Calculated properties

With HSE06, we obtain for iron at an interstitial site in 4H-SiC (in its lowest form at each charge) (remark: not checked against measurements) a P_min (q = +1, E_F at VBM), lowest principal value of the elastic dipole tensor P_ij (P > 0 for expansion) of 8.2 eV, a middle eigenvalue of the elastic dipole tensor, charge state +1, E_F at the valence band maximum (positive for lattice expansion) of 16.0 eV and a P_1 in the +1 charge state for E_F = E_v (elastic dipole principal values ordered P_1 ≥ P_2 ≥ P_3, positive for dilatation of the crystal) of 16.0 eV.